At the PBEsol level, the (100) surface of TiCo (space group Pnma) (5.2 Å film) shows a work function of 3.4 eV.

According to r2SCAN+rVV10, Cu_Ni (site 2 of 3) in orthorhombic Y2Ni4ZnAs3 (space group C222) (1 in 12) (remark: doubtful: it includes the strain energy of another functional's geometry) has a substitution energy E_sub of 0.4 eV.